r2SCAN gives zinc on the hafnium site near the interface of a-HfO<sub>2</sub> on a-InGa<sub>3</sub>Zn<sub>2</sub>O<sub>8</sub> (a-HfO<sub>2</sub> side of interface 2, 0.9 Å in, bonded to 6 O, E<sub>F</sub> = E<sub>VBM</sub> of amorphous InGa<sub>3</sub>Zn<sub>2</sub>O<sub>8</sub>, against elemental hcp Zn and hcp Hf) (remark: one site in one model; includes a wider rearrangement of the stack; not converged with the cell's size; not checked against measurements) a formation energy (charge +2) of 9.15 eV and a formation energy (charge +1) of 9.24 eV.
HSE06 (relaxed in HSE06) predicts that F on O's site in amorphous In-Ga-Zn oxide (In:Ga:Zn = 3:2:1) (at an O site originally bonded to Ga at 1.91 Å, In at 2.17 Å, In at 2.21 Å, Zn at 2.24 Å, Fermi level at the conduction band minimum, against ½F2 and ½O2) (remark: a learned potential made the glass; not checked against measurements; one site in one model; includes a lasting rearrangement of the glass) has a formation energy (charge +1) of -1.19 eV.
HSE06 (relaxed in HSE06) predicts that O_i in a-In<sub>2</sub>O<sub>3</sub> (site hosting a peroxide (O–O) dimer at q = 0, O neighbours In at 2.16, 2.22 Å and O neighbours In at 2.11, 2.33, 2.53 Å, n-type limit with E<sub>F</sub> at the CBM, O chemical potential from ½O<sub>2</sub>) (remark: a learned potential made the glass; not checked against measurements, and a related check on crystals missed; one site in one model) has a formation energy (charge -1) of 0.41 eV and a formation energy (charge -2) of -0.60 eV.
rev-vdW-DF2 predicts that HfCpCl2 adsorbed on Hf/N-terminated HfN(100) (remark: this method missed its lab check) has a formation energy (against Hf(s), CH4(g), HCl(g) and H2(g)) of -0.57 eV.
rev-vdW-DF2 gives SiH<sub>3</sub>SiH<sub>2</sub>SiH<sub>2</sub> on Ni/Si-terminated NiSi(111) with 1.9 dmap nm⁻² preadsorbed (1.54 nm² cell, dmap: 1-dimethylamino-2-propoxide) (remark: this method missed its lab check on clean surfaces; the layer has a lower arrangement that the search missed) a formation energy (against SiH4(g) and H2(g)) of -1.02 eV.
r2SCAN+rVV10//rev-vdW-DF2 predicts that N adatom on Ru(10-15) already carrying 8.9 NH species/nm² (cell cross-section 1.35 nm^2) (remark: the same calculation in rev-vdW-DF2 missed its lab check on clean surfaces; the layer rearranges into a higher form than its reference, and a lower one may exist) has a formation energy (against NH3(g) and H2(g)) of 0.75 eV and a change in adsorption energy from the clean surface (positive if weaker) of 1.04 eV.
RPBE//rev-vdW-DF2 gives SiCl2I adsorbed on Si/Ti-terminated Ti5Si3(0001) (remark: the same calculation in rev-vdW-DF2 missed its lab check; the program warned about an electronic state) a formation energy (against HCl(g), SiH4(g), HI(g) and H2(g)) of -3.70 eV.
HSE06 gives aluminum on the zinc site near the interface of a-Al<sub>2</sub>O<sub>3</sub> on a-InGaZn<sub>4</sub>O<sub>7</sub> (0.0 Å into the amorphous Al2O3 from interface 2, at a site bonded to 3 O, Fermi level at the VBM of amorphous InGaZn4O7, against fcc Al and hcp Zn) (remark: one site in one model; a hybrid's energy for a metal is a doubtful reference; not checked against measurements) a formation energy (charge +1) of -4.90 eV.